Simulation summary

BaLa₂ZnS₅ (space group I4/mcm) | revM06 | computed largest energy gap near the Fermi level 3.746 eV | computed HOMO-LUMO gap 3.746 eV
Hg₂ZnTe₃(100) surface (space group I-4m2), 9.0 Å thin film | DFT-PBEsol | ionization potential 4.92 eV
MgCu₄P₂(001) surface (space group P4₂/mnm), 9.3 Å thin film | vdW-DF-C09 | work function Φ 4.85 eV
MgV₂O₄ (space group P3m1), vanadium-site manganese (site 6 of 6), 1/12 substitution | PBEsol+DMFT | largest paramagnetic-state d-shell local moment at long times 4.784 μB | largest unscreened (instantaneous) d-shell local moment 4.807 μB
Y₄SnPTe₂ (space group P2/m), neutral yttrium on the tin site, calculated in a cell of 32 atoms | DFT-r2SCAN | avg. 1NN radial relaxation around the defect (+ outward, − inward) 0.120 Å | max. displacement of host atoms 0.546 Å
LuAlLa6O2 (space group Pmma) | DFT-r2SCAN | enthalpy of formation -1.33 eV atom⁻¹
CsPbAs(010) surface (space group R3m), 6.5 Å thin film | SG4 | computed minimum direct energy gap 0.655 eV
Zn8Se3Te5 (space group P3m1), Sb substituting for Te (site 5 of 5), 1 in 15 | DFT-r2SCAN | substitution energy E_sub 1.68 eV
PdAu₁₂In₆(0001) surface (space group R-3), 8.0 Å thin film | PET-OMAD-S (machine-learned potential) | surface formation energy 0.61 J/m²
Ti5In4Ga (space group P4/mmm) | DFT-PBEsol | lowest zone-centre optic mode frequency (negative when imaginary) 54.20 cm⁻¹
CaLaAgTe₃ (space group P2₁/m) | DFT-PBEsol | V/N 30.2 Å^3/atom
lithium aluminum telluride(110) surface (space group I-42d), 20.2 Å thin film | DFT-HSE06 | computed minimum direct energy gap 3.040 eV